Calculated properties

We ran DFT-PBE on NbVCN in P3m1 ((112̄0) in-plane biaxial strain of -1.5%) and found that its lattice parameter along the a axis is 2.922 Å, its c-axis lattice parameter is 5.190 Å, its calculated density is 7.262 g/cm3, its mean distance to the closest neighbouring atom is 2.092 Å, its shortest Nb nearest-neighbour distance is 2.161 Å and its first-shell Nb bond distance (max.) is 2.199 Å.

When ZrLi₇O₆ in R3 is calculated with DFT-PBEsol, the lattice parameter along the a axis is 5.589 Å, the c-axis lattice parameter is 14.95 Å, the calculated density is 2.905 g/cm3 and the mean distance to the closest neighbouring atom is 1.924 Å.

We ran DFT-PBEsol on Ti₄CN in I4̄m2 ((001) in-plane biaxial strain of +0.5%) and found that its lattice parameter along the a axis is 4.178 Å, its c-axis lattice parameter is 8.776 Å, its calculated density is 4.714 g/cm3, its mean distance to the closest neighbouring atom is 2.052 Å, its shortest Ti nearest-neighbour distance is 2.041 Å and its first-shell Ti bond distance (max.) is 2.095 Å.

When MoW₂ZrN₄ in P3m1 (uniaxially strained by +3% along [112̄0]) is calculated with DFT-r2SCAN, the lattice parameter along the a axis is 2.897 Å, the c-axis lattice parameter is 11.58 Å, the calculated density is 11.83 g/cm3, the mean distance to the closest neighbouring atom is 2.185 Å, the shortest W nearest-neighbour distance is 2.166 Å and the first-shell W bond distance (max.) is 2.219 Å.

When ZnLaRbO₃ in Imm2 (at a pressure of 2 GPa) is calculated with DFT-PBEsol, the lattice parameter along the a axis is 3.524 Å, the cell length b is 4.213 Å, the c-axis lattice parameter is 12.48 Å, the calculated density is 6.055 g/cm3, the mean distance to the closest neighbouring atom is 2.138 Å and the avg. NN distance at the Zn site (4 neighbors) is 2.043 Å.

We ran DFT-PBEsol on Al₂Zn₃Ge₃N₈ in Pm (uniaxially strained by -1.6% along [100]) and found that its lattice parameter along the a axis is 5.481 Å, its cell length b is 3.192 Å, its c-axis lattice parameter is 10.44 Å, its calculated density is 5.271 g/cm3, its mean distance to the closest neighbouring atom is 1.852 Å and its shortest Ge nearest-neighbour distance is 1.765 Å.

We ran DFT-PBEsol on V₂O₄Se in C2/m (at a pressure of 6 GPa) and found that its lattice parameter along the a axis is 8.224 Å, its cell length b is 6.796 Å, its c-axis lattice parameter is 5.320 Å, its calculated density is 3.459 g/cm3 and its mean distance to the closest neighbouring atom is 1.839 Å.

When AlInO₃ in R3̄c is calculated with DFT-PBEsol, the lattice parameter along the a axis is 5.176 Å, the c-axis lattice parameter is 12.85 Å, the calculated density is 6.344 g/cm3 and the mean distance to the closest neighbouring atom is 1.942 Å.

When MoMn₂O₆ in P4₂/mnm is calculated with PBE+U, the lattice parameter along the a axis is 4.769 Å and the c-axis lattice parameter is 8.861 Å.

We ran DFT-r2SCAN on B1 lithium bromide (at a pressure of 1.5 GPa) and found that its lattice parameter along the a axis is 5.377 Å, its calculated density is 3.711 g/cm3, its mean distance to the closest neighbouring atom is 2.688 Å, its shortest Li nearest-neighbour distance is 2.688 Å, its first-shell Li bond distance (max.) is 2.688 Å and its ΔV/V_0 is -4.328 %. In the lab, LiBr (NaCl structure, Fm-3m) at ambient pressure shows a = 5.49 Å (x-ray diffraction). In the lab, LiBr (rock salt, Fm-3m) at ambient pressure shows a density of 3.47 g/cm³ (295 K, X-ray density).

We ran DFT-PBE on Al₃P₂As in P3m1 and found that its lattice parameter along the a axis is 3.938 Å, its c-axis lattice parameter is 19.41 Å, its calculated density is 2.775 g/cm3, its mean distance to the closest neighbouring atom is 2.406 Å, its shortest P nearest-neighbour distance is 2.393 Å and its first-shell P bond distance (max.) is 2.403 Å.

We ran DFT-PBE on Ni₃Pd₂Co in Amm2 and found that its lattice parameter along the a axis is 3.752 Å, its cell length b is 3.748 Å, its c-axis lattice parameter is 10.66 Å, its calculated density is 9.920 g/cm3, its mean distance to the closest neighbouring atom is 2.507 Å and its shortest Pd nearest-neighbour distance is 2.641 Å.